Calculated properties

formula  space group  case  method  calculated band-gap energy [eV]  measured
SnGeS2Se2  #6  ultrathin sheet, number of layers: 2  PBE+D3(BJ)  0.2  -
tetragonal SrZrO3  #140  -  HSE06@PBE  5.6  -
cuprite-type Ag2O(1 1 1) slab  -  8.2 Å slab  DFT (PBEsol)  0.6  bulk Ag2O (Pn-3m): band gap 1.2 eV
Zr3Ti2VC6  C2/m  (010) surface, 14.3 Å film  r2SCAN meta-GGA  0.0  -